Relaxed structures from a DFT study of Ga on P's site at the B core of the 30° Shockley partial in BP (F-43m)

They can include metastable forms and reference structures, such as a clean host or a free molecule. Learned potentials proposed many of the starting structures, and made any amorphous part.

The defect in the dipole's cell (B288GaP287), relaxed in r2SCAN:
576
Lattice="17.1489 -15.7539 0.7958 16.2748 15.7539 -0.6512 0 0 12.8304" pbc="T T T"
P 10.003 7.541 -0.247
B 11.874 8.193 -0.155
B 22.997 8.178 -0.194
P 13.765 4.909 -0.102
P 19.317 4.908 -0.091
B 15.619 5.561 -0.082
B 21.145 5.561 -0.131
P 15.605 7.525 -0.094
P 21.153 7.516 -0.135
B 17.459 8.175 -0.09
P 17.466 10.138 -0.068
P 11.891 10.171 -0.136
B 13.767 10.81 -0.077
B 19.318 10.786 -0.086
P 17.535 2.287 -0.015
B 13.812 2.944 -0.048
B 19.367 2.948 -0.042
P 19.342 12.749 -0.035
P 13.814 12.778 -0.013
B 15.689 13.432 0.011
P 10.331 -0.371 0.145
P 15.785 -0.334 0.084
B 12.123 0.312 0.074
B 17.612 0.323 0.064
B 10.365 -2.348 0.242
B 21.466 -2.278 0.211
P 23.419 -5.545 0.36
B 8.58 -5.036 0.38
B 25.288 -4.86 0.449
P 8.58 -3.124 0.375
P 25.29 -2.854 0.405
P 6.721 -5.64 0.47
B 4.907 -2.354 0.574
B 27.202 -2.243 0.727
P 4.958 -0.358 0.706
B 3.177 0.33 0.788
P 32.966 -0.335 0.926
B 31.151 0.34 0.97
P 3.366 2.308 0.958
B 5.266 2.95 1.032
P 27.369 -0.262 1.094
P 5.307 4.922 1.102
B 27.624 3.042 1.221
P 25.788 2.434 1.338
P 27.661 4.987 1.251
B 7.188 5.553 1.256
B 23.889 5.563 1.269
B 9.068 8.216 1.323
P 9.142 2.238 1.43
P 10.959 4.902 1.423
P 22.098 4.923 1.444
P 23.931 7.503 1.379
B 10.998 2.929 1.489
B 22.13 2.967 1.491
P 16.555 4.906 1.532
B 12.82 5.563 1.482
B 18.4 5.557 1.521
P 12.811 7.535 1.464
P 18.385 7.517 1.51
B 14.674 8.183 1.505
B 20.232 8.166 1.482
P 20.232 10.12 1.498
P 14.688 10.151 1.528
B 16.55 10.8 1.545
P 7.673 -0.549 1.599
B 20.391 0.33 1.638
P 14.757 2.286 1.581
P 20.307 2.293 1.562
B 16.6 2.943 1.578
P 16.591 12.766 1.603
B 18.448 13.422 1.596
B 16.83 -12.769 1.746
P 13.021 -0.345 1.712
P 18.564 -0.331 1.67
P 24.057 -0.263 1.662
B 9.382 0.288 1.715
B 14.85 0.323 1.68
P 14.973 -13.429 1.753
P 16.876 -10.805 1.804
B 18.736 -10.153 1.823
B 13.22 -10.139 1.833
P 18.749 -8.185 1.847
B 15.043 -7.528 1.841
P 15.023 -5.569 1.832
B 16.866 -4.913 1.821
P 11.287 -2.986 1.848
P 16.82 -2.951 1.775
B 13.11 -2.309 1.788
B 18.661 -2.295 1.772
P 13.202 -8.183 1.868
B 20.611 -7.534 1.888
P 20.601 -5.562 1.871
B 11.32 -4.946 1.887
B 22.463 -4.898 1.93
P 22.426 -2.924 1.864
B 24.283 -2.225 1.923
P 24.353 -8.208 2.03
B 9.504 -7.587 1.972
P 9.492 -5.64 1.975
B 7.649 -2.446 1.965
B 25.738 0.568 1.968
P 26.231 -5.543 2.096
B 5.802 -4.995 2.097
P 5.812 -3.048 2.128
B 28.112 -4.912 2.251
P 28.15 -2.933 2.319
B 6.028 0.291 2.279
B 30.054 -2.306 2.394
P 2.268 -0.344 2.374
B 0.452 0.333 2.419
P 30.244 -0.327 2.56
B 28.466 0.354 2.637
P 6.215 2.257 2.628
P 28.518 2.346 2.778
B 8.13 2.867 2.941
P 8.132 4.871 2.904
B 26.839 5.624 2.867
B 24.85 2.768 2.98
Ga 24.887 5.119 2.979
B 10.003 5.55 2.992
P 10.004 7.542 2.961
B 23.01 8.149 3.01
P 11.956 2.274 3.141
P 23.012 2.308 3.11
P 13.763 4.907 3.106
P 19.342 4.906 3.123
B 15.617 5.56 3.126
B 21.186 5.558 3.081
P 15.605 7.525 3.113
P 21.162 7.511 3.072
B 11.874 8.195 3.053
B 17.46 8.175 3.117
P 17.47 10.139 3.138
P 11.889 10.175 3.073
B 13.764 10.812 3.134
B 19.324 10.789 3.12
B 23.052 0.32 3.217
P 17.544 2.288 3.193
B 13.807 2.941 3.161
B 19.379 2.946 3.167
P 13.808 12.78 3.199
P 19.358 12.753 3.169
B 15.682 13.432 3.223
P 17.731 -13.437 3.339
P 15.802 -0.332 3.289
P 21.271 -0.332 3.281
B 12.063 0.311 3.303
B 17.633 0.325 3.269
B 14.081 -12.753 3.385
B 19.604 -12.776 3.364
P 14.114 -10.794 3.437
P 19.655 -10.81 3.428
B 15.961 -10.146 3.42
P 15.966 -8.184 3.442
B 17.817 -7.532 3.447
P 17.801 -5.569 3.435
B 14.095 -4.914 3.436
P 14.051 -2.957 3.393
P 19.603 -2.954 3.402
B 15.883 -2.295 3.368
B 21.447 -2.29 3.424
P 10.23 -0.379 3.375
B 21.528 -10.165 3.489
P 10.458 -8.215 3.544
P 21.547 -8.188 3.509
B 12.282 -7.525 3.487
P 12.263 -5.58 3.478
B 19.652 -4.916 3.456
B 10.35 -2.337 3.454
B 23.417 -7.535 3.6
P 23.42 -5.545 3.568
B 8.556 -4.977 3.59
P 8.54 -3.014 3.589
P 25.302 -2.863 3.607
P 6.723 -5.648 3.676
B 25.292 -4.864 3.654
B 4.939 -2.357 3.777
B 27.222 -2.247 3.914
P 5.078 -0.377 3.886
B 25.771 0.573 3.897
B 3.249 0.32 3.966
P 27.468 -0.264 4.187
P 32.944 -0.335 4.155
B 31.125 0.34 4.204
P 3.379 2.302 4.157
B 5.273 2.942 4.229
P 5.312 4.918 4.304
B 27.639 3.054 4.414
P 27.663 4.993 4.454
B 7.191 5.551 4.461
B 9.068 8.217 4.531
P 9.116 2.228 4.646
P 25.82 2.439 4.558
P 10.954 4.897 4.632
P 23.929 7.505 4.604
B 10.986 2.92 4.698
B 22.127 2.963 4.738
P 16.556 4.906 4.737
P 22.088 4.922 4.705
B 12.817 5.559 4.689
B 18.402 5.557 4.727
B 23.881 5.564 4.71
P 12.81 7.533 4.671
P 18.385 7.516 4.716
B 14.675 8.181 4.711
B 20.231 8.164 4.687
P 14.689 10.149 4.734
P 20.229 10.117 4.706
P 24.157 -0.251 4.762
P 14.76 2.287 4.785
P 20.304 2.291 4.784
B 16.602 2.943 4.784
B 16.552 10.799 4.751
P 16.595 12.765 4.806
B 18.454 13.421 4.797
P 13.038 -0.344 4.9
P 18.554 -0.332 4.899
B 14.86 0.323 4.875
B 20.375 0.328 4.877
P 14.967 -13.429 4.969
B 16.826 -12.768 4.959
P 16.875 -10.804 5.016
B 18.735 -10.151 5.033
P 15.023 -5.569 5.042
B 16.866 -4.913 5.031
P 11.29 -2.987 5.048
P 16.818 -2.952 4.986
B 13.113 -2.308 4.99
B 18.658 -2.295 4.985
B 9.273 0.276 4.984
B 13.223 -10.136 5.077
P 13.203 -8.182 5.081
P 18.749 -8.183 5.056
B 15.044 -7.527 5.053
B 20.612 -7.531 5.097
P 20.604 -5.558 5.079
B 11.322 -4.947 5.086
B 22.469 -4.892 5.137
P 22.437 -2.914 5.068
B 24.306 -2.215 5.113
P 24.354 -8.208 5.236
B 9.504 -7.589 5.158
P 9.493 -5.643 5.16
P 26.228 -5.542 5.306
B 5.796 -4.999 5.305
B 7.623 -2.438 5.26
P 5.799 -3.055 5.351
B 28.107 -4.906 5.46
P 28.141 -2.924 5.534
B 30.04 -2.301 5.608
P 2.296 -0.345 5.559
B 0.48 0.332 5.608
B 5.914 0.309 5.551
P 7.613 -0.545 5.663
P 30.158 -0.318 5.792
P 6.19 2.269 5.849
B 28.314 0.375 5.875
P 28.483 2.35 5.997
P 8.128 4.874 6.113
B 26.707 5.607 6.085
B 8.12 2.875 6.153
B 24.887 2.984 6.215
P 24.861 4.95 6.212
B 10.002 5.551 6.2
P 10.004 7.541 6.167
B 22.996 8.178 6.217
P 11.966 2.276 6.344
P 23.074 2.315 6.325
P 13.765 4.909 6.312
P 19.318 4.907 6.341
B 15.619 5.561 6.333
B 21.146 5.559 6.299
P 15.605 7.526 6.32
P 21.153 7.516 6.28
B 11.874 8.193 6.257
B 17.459 8.175 6.324
P 17.466 10.138 6.346
P 11.891 10.172 6.276
B 13.767 10.81 6.337
B 19.318 10.786 6.327
B 23.214 0.362 6.407
P 17.536 2.287 6.402
B 13.812 2.944 6.366
B 19.368 2.947 6.379
P 19.342 12.749 6.379
P 13.814 12.777 6.401
B 15.689 13.431 6.425
P 17.74 -13.437 6.542
P 15.784 -0.335 6.501
P 21.367 -0.318 6.472
B 12.123 0.312 6.489
B 17.612 0.323 6.483
B 14.066 -12.76 6.599
B 19.611 -12.778 6.566
P 19.659 -10.811 6.633
B 15.966 -10.148 6.636
P 17.805 -5.565 6.643
B 14.087 -4.92 6.645
P 14.043 -2.96 6.602
P 19.614 -2.945 6.608
B 15.876 -2.298 6.577
B 21.465 -2.279 6.63
P 10.332 -0.371 6.56
P 14.12 -10.798 6.655
B 21.531 -10.168 6.694
P 15.968 -8.184 6.652
P 21.549 -8.19 6.715
B 12.268 -7.539 6.695
B 17.819 -7.53 6.656
P 12.249 -5.585 6.687
B 19.658 -4.91 6.664
B 10.365 -2.349 6.656
P 10.426 -8.203 6.754
B 23.418 -7.536 6.807
P 23.419 -5.545 6.777
B 8.579 -5.037 6.79
P 8.58 -3.124 6.787
P 25.292 -2.853 6.823
P 6.721 -5.641 6.881
B 25.288 -4.859 6.863
B 4.906 -2.354 6.986
B 27.21 -2.245 7.143
P 4.958 -0.358 7.119
B 3.177 0.33 7.202
P 32.966 -0.336 7.34
B 31.151 0.339 7.385
P 3.367 2.308 7.373
B 5.266 2.95 7.447
P 27.367 -0.275 7.505
P 5.309 4.922 7.516
B 27.604 3.03 7.647
P 27.624 4.971 7.67
B 7.189 5.552 7.67
B 9.069 8.215 7.737
P 9.142 2.238 7.845
P 25.771 2.399 7.839
P 10.959 4.902 7.838
B 23.935 5.607 7.812
P 23.923 7.546 7.799
B 10.998 2.929 7.904
B 22.133 2.969 7.927
P 16.548 4.906 7.949
P 22.1 4.927 7.885
B 12.819 5.564 7.896
B 18.39 5.558 7.94
P 12.81 7.536 7.878
P 18.382 7.518 7.925
B 14.674 8.184 7.919
B 20.229 8.169 7.896
P 20.23 10.123 7.913
P 14.687 10.151 7.942
P 7.673 -0.548 8.012
P 14.756 2.287 7.996
P 20.309 2.297 7.983
B 16.598 2.943 7.994
B 16.55 10.8 7.96
P 16.59 12.766 8.018
B 18.448 13.422 8.01
P 13.021 -0.344 8.127
P 18.568 -0.33 8.089
P 24.073 -0.273 8.084
B 9.381 0.288 8.129
B 14.849 0.323 8.096
B 20.398 0.334 8.06
P 14.976 -13.431 8.171
B 16.832 -12.77 8.163
P 16.881 -10.805 8.224
B 18.739 -10.154 8.241
P 15.021 -5.57 8.248
B 16.866 -4.913 8.237
P 16.82 -2.951 8.191
B 13.11 -2.308 8.203
B 18.662 -2.293 8.189
B 13.195 -10.138 8.269
P 13.195 -8.185 8.286
P 18.75 -8.186 8.264
B 15.04 -7.529 8.258
B 20.611 -7.534 8.304
P 20.602 -5.563 8.287
B 11.32 -4.941 8.301
B 22.462 -4.899 8.346
P 11.287 -2.983 8.263
P 22.429 -2.926 8.28
B 24.281 -2.229 8.338
P 24.354 -8.208 8.444
B 9.499 -7.567 8.383
P 9.491 -5.626 8.389
B 7.649 -2.444 8.379
B 25.761 0.538 8.403
P 26.232 -5.545 8.511
B 5.799 -4.988 8.509
P 5.81 -3.043 8.541
B 28.115 -4.916 8.666
P 28.154 -2.943 8.734
B 6.028 0.291 8.693
B 30.056 -2.309 8.809
P 2.268 -0.345 8.789
B 0.452 0.332 8.834
P 30.245 -0.33 8.974
P 6.215 2.256 9.043
B 28.467 0.344 9.052
P 28.519 2.338 9.193
P 8.132 4.87 9.319
B 26.703 5.617 9.297
B 8.13 2.867 9.356
B 24.838 3.12 9.395
P 24.839 5.019 9.389
B 10.003 5.55 9.407
P 10.004 7.542 9.376
B 23 8.181 9.427
P 23.054 2.336 9.53
P 13.759 4.908 9.52
P 19.33 4.909 9.54
B 15.611 5.561 9.541
B 21.17 5.567 9.498
P 15.603 7.526 9.528
P 21.156 7.522 9.488
B 11.874 8.194 9.469
B 17.458 8.177 9.532
P 11.89 10.173 9.489
B 13.765 10.811 9.549
B 19.323 10.79 9.535
B 23.086 0.357 9.633
P 11.956 2.275 9.556
P 17.542 2.289 9.608
B 13.806 2.942 9.576
B 19.375 2.948 9.583
P 17.468 10.141 9.553
P 13.809 12.778 9.615
P 19.358 12.754 9.584
B 15.682 13.431 9.639
P 15.802 -0.333 9.704
P 21.299 -0.315 9.697
B 12.063 0.312 9.718
B 17.632 0.326 9.685
P 17.733 -13.438 9.754
B 14.08 -12.758 9.8
B 19.606 -12.777 9.779
P 19.66 -10.81 9.844
B 15.959 -10.146 9.835
P 14.048 -2.96 9.808
P 19.61 -2.948 9.817
B 15.881 -2.296 9.783
B 21.455 -2.278 9.838
P 10.229 -0.377 9.79
P 14.109 -10.797 9.852
B 21.531 -10.166 9.904
P 15.966 -8.184 9.857
P 21.549 -8.189 9.924
B 12.269 -7.537 9.902
B 17.818 -7.531 9.862
P 12.254 -5.584 9.893
P 17.802 -5.567 9.85
B 14.09 -4.92 9.851
B 19.655 -4.912 9.871
B 10.35 -2.333 9.869
P 10.429 -8.201 9.962
B 23.418 -7.536 10.015
P 23.421 -5.547 9.983
B 8.554 -4.966 10.006
P 8.539 -3.006 10.004
P 25.304 -2.869 10.023
P 6.716 -5.627 10.092
B 25.294 -4.866 10.069
B 4.939 -2.355 10.193
B 27.234 -2.26 10.332
P 5.078 -0.376 10.302
B 25.798 0.533 10.29
B 3.249 0.32 10.381
P 27.477 -0.292 10.603
P 32.945 -0.336 10.571
B 31.126 0.338 10.618
P 3.38 2.302 10.572
B 5.273 2.941 10.644
P 5.313 4.918 10.72
B 27.618 3.035 10.821
P 25.795 2.392 10.884
P 27.629 4.972 10.872
B 7.191 5.551 10.876
B 9.068 8.216 10.947
P 10.953 4.897 11.048
B 23.935 5.608 11
P 23.924 7.546 11.017
P 9.116 2.229 11.062
B 10.986 2.92 11.114
B 22.128 2.971 11.134
P 22.098 4.928 11.096
B 12.816 5.56 11.105
B 18.39 5.558 11.139
P 12.809 7.533 11.087
P 18.381 7.518 11.131
B 14.674 8.181 11.128
B 20.228 8.168 11.104
P 14.689 10.149 11.15
P 20.227 10.121 11.123
P 24.178 -0.267 11.177
P 14.759 2.287 11.2
P 20.305 2.297 11.195
B 16.599 2.944 11.198
P 16.549 4.907 11.15
B 16.552 10.799 11.167
P 16.595 12.765 11.222
B 18.454 13.422 11.213
P 13.038 -0.343 11.315
P 18.559 -0.33 11.312
B 14.86 0.323 11.289
B 20.381 0.333 11.286
P 14.969 -13.431 11.382
B 16.828 -12.769 11.373
P 16.878 -10.805 11.427
B 18.737 -10.152 11.446
B 16.865 -4.913 11.445
P 16.819 -2.951 11.4
B 13.113 -2.307 11.405
B 18.66 -2.293 11.399
B 9.273 0.277 11.4
B 13.197 -10.136 11.472
P 13.196 -8.184 11.493
P 18.75 -8.184 11.47
B 15.04 -7.529 11.466
B 20.612 -7.531 11.511
P 15.021 -5.57 11.456
P 20.605 -5.559 11.494
B 11.322 -4.942 11.503
P 11.291 -2.984 11.463
P 22.439 -2.918 11.482
B 24.303 -2.222 11.526
B 9.5 -7.568 11.579
P 9.493 -5.629 11.578
B 22.468 -4.894 11.551
P 24.354 -8.209 11.652
P 26.229 -5.543 11.722
B 5.794 -4.992 11.724
B 7.623 -2.437 11.678
P 5.797 -3.051 11.769
B 28.108 -4.91 11.88
P 28.143 -2.93 11.95
B 30.04 -2.303 12.024
P 2.297 -0.345 11.975
B 0.479 0.332 12.024
B 5.913 0.309 11.968
P 7.613 -0.544 12.08
P 30.16 -0.319 12.21
B 28.317 0.369 12.288
P 6.19 2.269 12.265
P 28.48 2.347 12.398
P 8.127 4.874 12.529
B 26.708 5.605 12.504
B 8.12 2.876 12.569
B 24.884 2.981 12.559
P 24.86 4.948 12.559
B 10.001 5.551 12.616
P 23.073 2.316 12.722
B 23.215 0.363 12.807
P 11.966 2.276 12.759
P 21.367 -0.317 12.882
P 17.74 -13.437 12.957
B 14.065 -12.762 13.007
B 19.611 -12.778 12.982
P 19.659 -10.811 13.048
B 15.965 -10.148 13.036
P 14.043 -2.96 13.017
P 19.615 -2.945 13.022
B 15.876 -2.297 12.991
P 14.118 -10.799 13.052
B 21.531 -10.169 13.109
P 15.968 -8.184 13.064
P 21.548 -8.19 13.13
B 12.268 -7.54 13.109
B 17.819 -7.53 13.069
P 12.249 -5.586 13.101
P 17.805 -5.566 13.057
B 14.087 -4.92 13.059
B 19.658 -4.91 13.077
P 10.426 -8.204 13.169
B 23.418 -7.536 13.222
